formula, space group, system, functional, "avg. 1NN radial relaxation around the defect (+ outward, − inward) [Å]", max. displacement of host atoms [Å]
Ge2Si, Cm, "neutral Ge vacancy (site 4 of 8), 72-atom cell", DFT (r2SCAN), -0.329, 0.384
tetragonal Mo2CoNi, P4/mmm, "neutral vacancy on the Ni sublattice (V_Ni), 32-atom host supercell", DFT (r2SCAN), -0.015, 0.054
hexagonal FePdNi6, P-6m2, "neutral vacancy on the Ni sublattice (V_Ni) (site 1 of 2), 24-atom host supercell", DFT-PBEsol, -0.022, 0.131
monoclinic FePd4Ni3, C2/m, "neutral Fe antisite on the Ni site (Fe_Ni) (next to 4 Ni and 8 Pd), 32-atom host supercell", DFT-PBEsol, 0.000, 0.035
orthorhombic Ag3GaAl2, Pmmn, "neutral vacancy on the Al sublattice (V_Al), 24-atom host supercell", DFT (r2SCAN), -0.029, 0.113
orthorhombic Zr2Zn3Al3, Pmmm, "neutral Zr antisite on the Zn site (Zr_Zn) (next to 4 Al, 4 Zn and 4 Zr), 32-atom host supercell", DFT (r2SCAN), 0.072, 0.105
tetragonal Nb2WMo, P4/mmm, "neutral Nb antisite on the W site (Nb_W), 32-atom host supercell", DFT (r2SCAN), 0.021, 0.021
monoclinic TaNb7AsP7, P2, "neutral Ta antisite on the Nb site (Ta_Nb) (site 1 of 5), 32-atom host supercell", DFT (r2SCAN), -0.004, 0.006
rhombohedral Mg4PdAg2Sn, R-3m, "neutral vacancy on the Ag sublattice (V_Ag), 32-atom host supercell", DFT (r2SCAN), -0.027, 0.182
tetragonal CaZr2Pd9, P4/mmm, "neutral vacancy on the Pd sublattice (V_Pd) (site 3 of 4), 24-atom host supercell", DFT (r2SCAN), -0.034, 0.060
Ti3VGeSi7, P2, "neutral Ti vacancy (next to 2 Ge, 8 Si and 4 Ti), 36-atom cell", DFT (r2SCAN), -0.024, 0.145
orthorhombic SrMgAgAl2, Imm2, "neutral vacancy on the Al sublattice (V_Al) (5-fold site), 25-atom host supercell", DFT (r2SCAN), -0.033, 0.316
monoclinic ScSbSeTe2, C2/m, "neutral vacancy on the Se sublattice (V_Se) (next to 6 Sc), 30-atom host supercell", r²SCAN+D3(BJ), 0.061, 0.097
tetragonal AuCu2In, I-4m2, "neutral vacancy on the In sublattice (V_In), 36-atom host supercell", DFT (r2SCAN), -0.107, 0.168
cubic LaYOs4, F-43m, "neutral vacancy on the La sublattice (V_La), 48-atom host supercell", DFT (r2SCAN), -0.114, 0.173
monoclinic Nb5WCN5, Cm, "neutral vacancy on the N sublattice (V_N) (site 4 of 5), 36-atom host supercell", DFT (r2SCAN), 0.001, 0.043